## Si(100)-(2×1):H with one H bonded to each Si of every dimer, band of the rock of CH2 bonded to C and N (mixed with the rock of CH3 bonded to C; one mode per cell) at the reacting site after the step Si-H* + Hf(NEtMe)4 → Si-NEtMe* + HfH(NEtMe)3, in-plane cell area of 1.2 nm²
r²SCAN+rVV10 results
remark: not checked against measurements; the product may have lower forms
per-cell infrared absorption intensity for light polarized normal to the surface: 1.5 km/mol

## the aqueous oxidation of the Si-Ge bond of Si(GeH3)3-GeH3 (a cluster model of SiGe) by ClO⁻, 3 further explicit waters, etchant at 1 mol/L, one-step oxidation
PBE0-D3(BJ)/SMD//B3LYP-D4 results
remark: this method missed its lab check; the change with temperature is unreliable; only the oxidant's O transfer was searched, and its Cl transfer may be much faster; ωB97M-V's barriers for Ge and SiGe are far above those from measured etch rates
per-bond log10 TST rate (rate in s⁻¹) for 1 M etchant at T = 80 °C: 1.2

## β-Si₃N₄(0001) with NH₂ and NH coverages of 6.0 and 6.0 nm⁻², band of the Si-N stretch of NH2 bonded to Si (3 modes per cell) at the reacting site before the step N-H* + Mo(NtBu)2(NMe2)2 → N-Mo(NtBu)2(NMe2)* + HNMe2, in-plane cell area of 1.5 nm²
rev-vdW-DF2 results
remark: such values missed their lab check in r2SCAN+rVV10
intensity-weighted average harmonic wavenumber: 810 cm⁻¹

## rutile TiO₂ in P4₂/mnm, no. 136, point defect Cr_Ti, charge -1, spin 3/2, about D2h symmetry, nucleus: Cr with 6 O at 1.98 to 2.00 Å, part of the defect and with the most spin
DD-PBE0 on HSE06 geometries results
remark: not checked against measurements
CQ(⁵³Cr): -2.96 MHz